HSE run on baddeleyite-type hafnia, H interstitial defect, net spin 0 μB at charge +1 and 1 μB at charge 0, in a metastable form at charge 0 (remark: one charge is never the lowest (negative U); the host also self-traps holes; such values missed their lab check) finished: emission linewidth at 0 K for hole capture by the 0 charge state = 0.54 eV